A neutral O vacancy in LaCuOTe (P4/nmm) (O-rich) was studied in r²SCAN, where its E_f equals 6.6 eV.
Within r²SCAN, the neutral cadmium vacancy (V_Cd) in CdHgO₂ (C2/m) (Cd-rich) is found to have an E_f of 5.8 eV.
The neutral vanadium vacancy (Vac_V) in AlB2-type VB₂ (P6/mmm) (V-rich) was studied in r²SCAN, where its E_f equals 2.1 eV.
Within r²SCAN+rVV10, the neutral oxygen vacancy (V_O) in GdOBr (P4/nmm) (O-rich) is found to have an E_f of 6.8 eV.
Within r²SCAN, a neutral Ni vacancy in L12 Ni3Ge (Pm-3m) (Ni-rich) is found to have an E_f of 1.2 eV.
A neutral Ba vacancy in Ba4Ag4Si2Te9 (Pbam) (Ba-rich) was studied in r²SCAN+rVV10, where its E_f equals 5.1 eV.
Within r²SCAN, the neutral oxygen vacancy (V_O) in Sn₇GeO₁₆ (Immm) (4f position, fractional coordinates 0.21, 0.5, 0, O-rich chemical potential) is found to have an E_f of 4.0 eV.
A neutral Ac vacancy in Ac4PtSe3 (Cmmm) (site 4i at 0 0.25 0, Ac-rich) was studied in r²SCAN+rVV10, where its E_f equals 2.5 eV.